Computed values

## Y6WS12 (R-3)
DFT-r2SCAN results
harmonic mean of the directional hole effective masses: 0.648 m0

## CoAgRu6 (P2/m, no. 10)
LDA (VWN) results
density of states N(E) averaged over approximately EF ± 0.2 eV: 1.115 states/eV per atom
near-EF spin polarization: -16.96 %
maximum spin magnetic moment on a single atom: 1.323 Bohr magnetons